First-principles data

Ru(0001) without adsorbates, one impact of a neutral 25 eV Cl atom, normal incidence, aimed 0.1 Å from the topmost Ru atom, impact parameters 0.10 Å to top-layer Ru and 1.48 Å to Ru lying 2.0 Å below the top, slab temperature 0 K, depth measured from the topmost host atom (negative above it) by r²SCAN molecular dynamics (remark: one trajectory, not a mean) → ΔE_pot(t = 38.6 fs) 7.81 eV, ΔE_pot(t = 81.4 fs) 13.25 eV, ΔE_pot(t = 123.4 fs) 14.87 eV
an isolated pair of neutral Sr and Pb atoms, lowest electronic state found, relative to the separate atoms by scalar-relativistic ωB97M-V (remark: not checked against measurements) → interatomic potential at 0.8 Å 721.2 eV, interatomic potential at 0.9 Å 447.2 eV, interatomic potential at 1 Å 285.4 eV
amorphous InGaZnO_x (In/Ga/Zn molar ratio 5/1/6), In atom (bonded to 6 O; to 5 O without the defect; 3.94 Å from the defect) at interstitial H (charge -1; as H on metal; nearest metals Zn at 1.7 Å, Zn at 1.8 Å, In at 2.6 Å, In at 2.9 Å and Ga at 3.0 Å) by HSE06 on r²SCAN geometries (remark: such values missed their lab check, which had only other elements; a learned potential made the glass; usually not the lowest form at this charge) → ¹¹⁵In quadrupole coupling C_Q (eQV_zz/h) 356 MHz
amorphous InGaZnO_x (In/Ga/Zn molar ratio 1/2/1), O atom (bonded to 2 Ga and 1 Zn; 3.04 Å from the defect) at an O vacancy holding one H (charge -1; as H on metal; the missing O was bonded to 3 Ga; nearest metals In at 1.6 Å, Zn at 1.7 Å, In at 2.6 Å, Ga at 2.7 Å and Zn at 3.9 Å) by LAK on r²SCAN geometries (remark: such values missed their lab check; a learned potential made the glass; metals trap two of the electrons, and in HSE06 such forms are almost never as stable as charge +1) → NQCC C_Q for ¹⁷O 5.16 MHz
the aqueous cleavage of the Zr-O bond of Zr(OH)3-OZr(OH)3 (a cluster model of ZrO2) by OH⁻, 3 further explicit waters, etchant at 1 mol/L, hydrolysis by ωB97M-V/SMD//B3LYP-D4 (remark: this method missed its lab check; includes the metal's uptake of water; the metal may hold too few waters; forms with a further bridge, which can be much lower, were left out) → relative electronic energy of the pre-reactive complex (separated reactants set to zero) -180.2 kJ/mol, electronic barrier to Zr–O bond scission measured from the separated reactants -138.8 kJ/mol, electronic energy of the post-reaction complex with respect to the separated reactants -153.1 kJ/mol
GaN(0001), with three Cl for every four top Ga atoms, top Ga atom (originally bonded to 3 N and 2 Cl) carrying 1 hfac (the surface has 1 Cl fewer), A = 1.05 nm² per surface cell by r²SCAN+rVV10 (remark: the polar slab has an unscreened field) → atoms-in-molecules (AIM) Bader charge of Ga 1.78 e, net Bader charge of all ligands -0.77 e, Δz(Ga), outward positive -0.08 Å, shortest Ga–surface bond length 1.93 Å, number of bonds still linking the Ga atom to the surface 3
Si3H8(a) + Cl(a) → SiH3SiH2SiH2(a) + HCl(a) on CoSi2(111) (Si-terminated) by RPBE//rev-vdW-DF2 (remark: an adsorbed state has a lower form, perhaps behind a barrier; a lower path, on which other bonds change too, may exist; a lower minimum lies just before the saddle; DFT didn't follow the whole path) → activation barrier with respect to the separately adsorbed reactants 1.08 eV
freestanding (011)-oriented ZrO2 thin film 8 cation layers thick, cut from the ferroelectric orthorhombic Pca2_1 phase, polar axis along c, under +1.5% biaxial strain, clean surfaces labeled by the as-cut polarization by HSE06 on r²SCAN+rVV10 geometries (remark: not checked against measurements; the film left that phase as it relaxed, and what it became depends on the search; the k-mesh can miss a band edge) → IP of the P+ surface 6.99 eV, VBM depth below the vacuum level of the negative polar face 6.98 eV, electron affinity (positive polarization face) 1.67 eV, electron affinity of the negative polar surface 1.66 eV, theoretical band gap (counting any surface states) 5.31 eV
a shorted capacitor of polar (Pca21) Hf0.5Zr0.5O2 (001) between Nb(110) electrodes, 8 cation planes thick, ordered alloy, bcc Nb strained to fit the film, abrupt single-domain model, polarization counted from cubic fluorite, planes counted from the interface that the polarization points away from by r²SCAN+rVV10 (remark: not checked against measurements) → LDOS at E_F (cation plane 1) 0.14 per eV per cation, LDOS at E_F (cation plane 2) 0.0082 per eV per cation, LDOS at E_F (cation plane 3) 0.00074 per eV per cation, LDOS at E_F (cation plane 4) 9e-05 per eV per cation, LDOS at E_F (cation plane 5) 0.00016 per eV per cation, LDOS at E_F (cation plane 6) 0.0020 per eV per cation
amorphous InGaZnO_x (In/Ga/Zn molar ratio 1/1/2), O atom (bonded to 2 In and 2 Zn; 2.79 Å from the defect) at interstitial H (charge -1; as a hydroxyl; nearest metals Zn at 2.4 Å, Zn at 2.5 Å, In at 2.7 Å, Zn at 2.8 Å and Zn at 3.3 Å) by DFT-r2SCAN (remark: not checked against measurements; a learned potential made the glass; metals trap two of the electrons, and in HSE06 such forms are almost never as stable as charge +1; includes a lasting rearrangement of the glass; without the cell's charged background, about 0.2 eV higher per unit of positive charge; with the core hole its sign may differ) → initial-state O 1s core-level shift (CLS) from the mean O binding energy in the defect-free film 0.55 eV, initial-state ΔBE(O 1s) vs. the same atom without the defect 0.05 eV
amorphous In-Ga oxide (In:Ga = 1:5), O atom (neighbours Ga at 1.83 Å (which has 4 O), Ga at 1.90 Å (5 O), Ga at 1.94 Å (5 O); H at 2.26 Å; 2.26 Å from the defect) at interstitial H (charge 0; as H on metal; nearest metals Ga at 2.1 Å, Ga at 2.1 Å, Ga at 2.6 Å, Ga at 3.0 Å and Ga at 3.1 Å) by HSE06 on r²SCAN geometries (remark: a learned potential made the glass; this form is never the stable one in HSE06) → ¹⁷O isotropic hfcc -26.4 MHz, smallest-magnitude principal component of the oxygen-17 hyperfine interaction -13.2 MHz, intermediate-magnitude ¹⁷O A-tensor principal component -13.9 MHz, ¹⁷O HFC tensor principal value of greatest magnitude -52.1 MHz
CO-for-Se substitution in a suspended 2H-MoSe2 monolayer by rev-vdW-DF2 → stable defect charge q (E_F = midgap) 0.00 e
clean (110) facet of W, reaction Ru(EtCp)2 → C14H17Ru* + H* (by C-H scission; Ru(EtCp)2 = bis(ethylcyclopentadienyl)ruthenium) at a full inhibitor layer of aniline (bound by aniline → C6H6N* + ½ H2; 2.0 per nm²), slab cell with a surface area of 1.48 nm² by r²SCAN+rVV10 (remark: not checked against measurements) → ΔE_TS (vs. separated reactants) -0.50 eV, activation energy from the adsorbed state 0.61 eV, change in transition-state energy due to the inhibitor (inhibited − uninhibited, most favorable site on each) 3.52 eV, reaction energy with the products still adsorbed, referenced to the separated reactants -1.41 eV
alpha-aluminum(III) oxide in R-3c, N_i, charge +2, spin 1/2, about C1 symmetry, nucleus: O with 1 N at 1.37 Å and 3 Al at 1.97 to 2.15 Å, 1.37 Å from the atom with the most spin by DD-PBE0 on HSE06 geometries (remark: a lower, rearranged state exists) → ¹⁷O Fermi contact term -12.3 MHz, electron–nuclear dipolar coupling constant T for ¹⁷O (A∥ = A_iso + 2T) -15.7 MHz, ¹⁷O NQCC -12.7 MHz, ∫(ρ↑ − ρ↓) dV over the atom's Voronoi cell 0.071 electrons
pair of neutral Tc and Ta atoms in vacuum, lowest electronic state found, relative to the separated-atom limit by scalar-relativistic r²SCAN (remark: not checked against measurements; r2SCAN's free Tc atom has a configuration that isn't the lowest in CCSD(T); lacks spin-orbit coupling, which matters here) → interatomic potential at 1.8 Å -4.153 eV, interatomic potential at 2 Å -5.042 eV
a-SiO2 slab with 4.1 surface OH per nm², reaction [C4H10O2Si]H* + HfCl4 → [C4H10O2Si]HfCl3* + HCl at a full inhibitor layer of butyltrihydroxysilane (bound by Si(nBu)(OH)3 + H* → SiC4H11O2* + H2O; 2.8 per nm²), slab cell with a surface area of 1.45 nm² by r²SCAN+rVV10 (remark: one patch of a glass that a learned potential made; the slab has a lower form) → Bader net atomic charge of the reacting O at the saddle point -1.48 e, Bader net atomic charge of the reacting H at the saddle point 0.48 e, Bader net atomic charge of the reacting Hf at the saddle point 2.56 e, Bader net atomic charge of the reacting Cl at the saddle point -0.52 e
gaseous Ta(OH)2, name: dihydroxotantalum by ωB97X-D3(BJ) (remark: a ground state's spin is unsure) → distance between the central Ta atom and a coordinating O atom 1.874 Å, bond angle ∠(O–Ta–O) 180 °
BBr3(s), molecular crystal in the P63/m structure, primitive cell of 2 formula units by rev-vdW-DF2 (remark: this method missed its lab check on differences between like compounds; probably too high, as the crystal has no thermal expansion or disorder; the crystal's vibrations may need more k-points) → molar sublimation entropy Δ_subS_m(298 K, 1 bar) 151 J/(mol K)
elementary step MoO2Br2* → MoOBr2* + O* on Zn-covered Mo(110) with 14.3 preadsorbed Zn atoms per nm², lateral cell area: 1.12 nm² by rev-vdW-DF2 (remark: DFT didn't follow the whole path) → stretched Mo-O bond length in the TS geometry (bond breaking) 3.09 Å, magnitude of the imaginary frequency at the transition state in the rigid-slab approximation 21 cm⁻¹, net Bader charge of the adsorbate at the transition state -1.48 e, zero-point energy correction to the forward activation energy -0.02 eV
β-trisilicon tetranitride, Ca_Si, defect charge -2, conc. 1E20 cm-3, w/o free-carrier scattering, directional avg. by HSE06 (partly with r²SCAN force constants) + T-matrix and Boltzmann transport (remark: the same calculation in r2SCAN missed its lab check on dopants that give free carriers; the defect's scattering is probably a little low; this method makes the pure crystal's conductivity far too high) → LTC at room temperature with the defect modelled solely by changes in interatomic force constants 60.0 W/mK
amorphous In2O3, O atom (bonded to 3 In; 3.36 Å from the defect) at an O vacancy (charge 0; the missing O was bonded to 3 In; nearest metals In at 1.8 Å, In at 1.8 Å, In at 2.5 Å, In at 3.4 Å and In at 3.7 Å) by HSE06 on r²SCAN geometries (remark: such values missed their lab check; a learned potential made the glass) → NQCC C_Q for ¹⁷O 4.88 MHz
amorphous Ta2O5 between TiN(001) electrodes with 5.2 more O per nm², Ta atom (bonded to 5 O at 1.83 to 2.18 Å; 3.3 Å into the amorphous Ta2O5 from the electrode's outer plane) in a stack by r²SCAN ΔSCF (remark: atoms' shifts narrowly missed their lab check; one small model of the interface; a final state screened by an electron from the metal, up to 1 eV under the poorly screened one; the shift's zero is unsure by a few tenths of an eV) → E_B − ⟨E_B⟩ for Ta 4f (average taken in amorphous Ta2O5, 3–5.5 Å from the metal) -0.18 eV
Sn-for-Ti substitution in amorphous TiSi, averaged over the different sites by RPBE on r²SCAN geometries (remark: not checked against measurements; a learned potential made the glass; other atoms move most in some hops; some hops end in hardly any well; some hops differ from the host atom's; sites were chosen for an easy hop of the host's atom) → vacancy-mechanism activation energy referenced to Ti self-diffusion, ΔE_m − E_b with E_b positive for attraction -0.51 eV
metallic silver in Fm-3m, suspended (100)-oriented film, 0.62 nm in thickness,, thickness 3 ML, temperature 300 K, current direction [011] by RPBE on rescaled r²SCAN geometries (remark: not checked against measurements) → width-normalized ballistic conductance at ΔE_F = -0.2 eV 6.51 G₀/nm, width-normalized ballistic conductance at ΔE_F = -0.1 eV 6.91 G₀/nm, width-normalized ballistic conductance at ΔE_F = +0.1 eV 7.43 G₀/nm, width-normalized ballistic conductance at ΔE_F = +0.2 eV 7.68 G₀/nm